tetragonal Mg<sub>3</sub>ZnIn<sub>2</sub> intermetallic [P4/mmm], (001) surface, top layer a half layer of Mg, then In | r2SCAN | work function 3.61 eV
ZrIr2 [Fd-3m], (331) surface, ending in Zr over 3 Ir | r2SCAN | work function 3.94 eV
hexagonal Ti<sub>5</sub>Ga<sub>3</sub> intermetallic [P6<sub>3</sub>/mcm], (10-10) surface, top layer Ti, then Ti and Ga | r2SCAN | work function 3.63 eV
U4Tc7Si6 [Im-3m], (111) surface, ending in Tc over 3 Si | r2SCAN | work function 3.97 eV
tetragonal La<sub>4</sub>AsS<sub>3</sub> (001) surface [I4/mmm], top layer La<sub>2</sub>AsS, then La<sub>2</sub>S<sub>2</sub> | r2SCAN+rVV10 | work function 2.71 eV
VO<sub>2</sub>(M1) [P2<sub>1</sub>/c], (001) surface, top layer 2 O, then V | r2SCAN | work function 5.18 eV [experiment: VO2 (P21/c): work function 4.81 eV]
hexagonal lanthanum palladium antimonide La<sub>2</sub>PdSb<sub>2</sub> (0001) surface [P6<sub>3</sub>mc], top layer a half layer of La, then Sb, La and Pd | r2SCAN+rVV10 | work function 1.69 eV
rhombohedral lanthanum zinc nitride La<sub>3</sub>ZnN (0001) surface [R-3c], top layer La<sub>3</sub>Zn, then N | r2SCAN+rVV10 | work function 3.14 eV
Zr2TlC [P63/mmc], (0001) surface, ending in Zr over C | r2SCAN | work function 4.53 eV
triclinic PtPS<sub>4</sub> (110) surface [P-1], top layer S, then S and S | r2SCAN+rVV10 | work function 6.10 eV
orthorhombic lithium iridium boride LiIrB (011) surface [Fddd], top layer Ir, then B | r2SCAN | work function 4.48 eV
tetragonal TiMnPd<sub>6</sub> intermetallic [P4/mmm], (001) surface, top layer MnPd, then 2 Pd | r2SCAN | work function 4.65 eV
tetragonal TiWCu intermetallic [P4/nmm], (100) surface, top layer TiWCu, then TiWCu | r2SCAN | work function 3.94 eV
YScPt2Ga4 [Amm2], (100) surface, ending in Ga over YPt | r2SCAN | work function 4.19 eV
LaCr2Al20 [Fd-3m], (111) surface, ending in 3 Al over 3 Al and 6 Al | r2SCAN | work function 4.41 eV
V7Al45 [C2/m], (001) surface, ending in Al over VAl6 | r2SCAN | work function 4.45 eV
orthorhombic platinum boride Pt<sub>3</sub>B (001) surface [Imm2], top layer 3 Pt, then B | r2SCAN | work function 5.65 eV
trigonal Ti<sub>2</sub>Co<sub>3</sub>Ga intermetallic [P-3m1], (0001) surface, top layer Co, then Ti | r2SCAN | work function 4.05 eV
monoclinic barium magnesium antimonide Ba<sub>3</sub>Mg<sub>2</sub>Sb<sub>4</sub> (001) surface [C2/m], top layer Ba, then Sb | r2SCAN+rVV10 | work function 3.40 eV
tetragonal yttrium chromium silicide YCr<sub>2</sub>Si<sub>2</sub> (001) surface [I4/mmm], top layer a half layer of Y, then Si | r2SCAN | work function 3.01 eV
hexagonal Zr<sub>6</sub>RhBi<sub>2</sub> intermetallic [P-62m], (11-20) surface, top layer Zr, then 2 Zr | r2SCAN | work function 3.73 eV
cubic zirconium zinc carbide Zr<sub>3</sub>Zn<sub>3</sub>C (111) surface [Fd-3m], top layer 3 Zn, then 3 Zr | r2SCAN | work function 3.97 eV
Ni4GeSi3 [Pm], (10-1) surface, ending in Ge over Si | r2SCAN | work function 4.98 eV
orthorhombic ScB<sub>2</sub>C<sub>2</sub> (001) surface [Pbam], top layer B<sub>2</sub>C<sub>2</sub>, then Sc | r2SCAN | work function 5.58 eV